TiCoAgCu (F-43m) by EAM (force field) (remark: without LO-TO splitting) -> ω_max(Γ) 248 1/cm
NiPtCuAl (Pmmm) by DFT-PBEsol (remark: without LO-TO splitting) -> ω_max(Γ) 304 1/cm
NaLaHfO4 (P4/nmm), in the NaLaTiO4 lattice by r²SCAN+D3(BJ) (remark: without LO-TO splitting) -> ω_max(Γ) 895 1/cm
La2Zr2O5Se2 (I4/mmm), at 6 GPa by DFT (r2SCAN) (remark: without LO-TO splitting) -> ω_max(Γ) 874 1/cm
HfNb4 (R-3m) by hybrid DFT (HSE06) (remark: without LO-TO splitting) -> ω_max(Γ) 170 1/cm
BaMgAu2Al2 (P-3m1) by DFT-PBEsol (remark: without LO-TO splitting) -> ω_max(Γ) 298 1/cm
MgZn4Se3Te2 (Cm), (001)-plane biaxial strain: +1% by DFT-PBEsol (remark: without LO-TO splitting) -> ω_max(Γ) 286 1/cm
NaInP2Se3S3 (P1) by HSE06+D3 (remark: without LO-TO splitting) -> ω_max(Γ) 575 1/cm
Ba3PtO4 (I4/mmm), (001)-plane biaxial strain: +1% by DFT (r2SCAN) (remark: without LO-TO splitting) -> ω_max(Γ) 599 1/cm
W2MoGeC4 (P3m1) by DFT (r2SCAN) (remark: without LO-TO splitting) -> ω_max(Γ) 723 1/cm
HfSeH2 (Pmn2_1), -1% axial strain in the [100] direction by DFT (r2SCAN) (remark: without LO-TO splitting) -> ω_max(Γ) 1465 1/cm
YSc5AlN7 (R3m), -1% axial strain in the [1-100] direction by MACE-MPA-0 (machine-learned potential) (remark: without LO-TO splitting) -> ω_max(Γ) 655 1/cm
Y4RuCu3 (P4/mmm) by DFT-PBEsol (remark: without LO-TO splitting) -> ω_max(Γ) 199 1/cm
Sc2SeS (R3m) by PET-OMat-S (machine-learned potential) (remark: without LO-TO splitting) -> ω_max(Γ) 337 1/cm
Tl2SCl6 (Immm) by HISS (remark: without LO-TO splitting) -> ω_max(Γ) 335 1/cm
WPtCu (P4/nmm) by DFT-PBEsol (remark: without LO-TO splitting) -> ω_max(Γ) 236 1/cm
Ag4Zn2Si2Se3S5 (P1), +1.5% axial strain in the [100] direction by DFT-PBEsol (remark: without LO-TO splitting) -> ω_max(Γ) 494 1/cm
Fr2PbCl4 (I4/mmm) by DFT (r2SCAN) (remark: without LO-TO splitting) -> ω_max(Γ) 191 1/cm
AgInSnO4 (I-4) by r²SCAN+D3(BJ) (remark: doubtful: it relaxed to a cell whose proportions differ from the given one's by over 8%; without LO-TO splitting) -> ω_max(Γ) 711 1/cm
Cs3Rb5Te4 (Pm) by DFT (r2SCAN) (remark: without LO-TO splitting) -> ω_max(Γ) 95 1/cm
AuGaSe2 (I-42d), in the AgGaSe2 lattice by DFT-PBEsol (remark: without LO-TO splitting) -> ω_max(Γ) 230 1/cm
SrRhGa (P4/nmm) by MACE-MPA-0 (machine-learned potential) (remark: without LO-TO splitting) -> ω_max(Γ) 209 1/cm
Si3CSn2 (Imm2), (100)-plane biaxial strain: -1.5% by DFT (r2SCAN) (remark: without LO-TO splitting) -> ω_max(Γ) 542 1/cm
hcp Co (P6_3/mmc), +2% axial strain in the [1-100] direction by hybrid DFT (HSE06) (remark: doubtful: it relaxed to a cell whose proportions differ from the given one's by over 8%; without LO-TO splitting) -> ω_max(Γ) 270 1/cm
LaRuZnB2 (I-4m2) by PET-OMat-S (machine-learned potential) (remark: without LO-TO splitting) -> ω_max(Γ) 481 1/cm
FeB (Cmcm), [100]–[001] shear strain: +6.75% by hybrid DFT (HSE06) (remark: doubtful: the cells may be in different spin or electronic states, so their differences needn't come from the stated change; without LO-TO splitting) -> ω_max(Γ) 907 1/cm
Cu2ZnI4 (I-42m) by r²SCAN+D3(BJ) (remark: without LO-TO splitting) -> ω_max(Γ) 176 1/cm
Ga2Al3As5 (Cm) by hybrid DFT (HSE06) (remark: without LO-TO splitting) -> ω_max(Γ) 374 1/cm
TaGaOCl4 (C2) by r²SCAN+rVV10 (remark: without LO-TO splitting) -> ω_max(Γ) 577 1/cm
Ta3Pt4Cu (Pmmm), in the Ta3Ru4Cu lattice by PET-MAD-S 1.6 (machine-learned potential) (remark: without LO-TO splitting) -> ω_max(Γ) 220 1/cm
Sr2CN2ClBr (Cm) by DFT-PBEsol (remark: without LO-TO splitting) -> ω_max(Γ) 2016 1/cm
K3TaSeTe3 (R3m), +2.4% axial strain in the [1-100] direction by DFT (r2SCAN) (remark: without LO-TO splitting) -> ω_max(Γ) 281 1/cm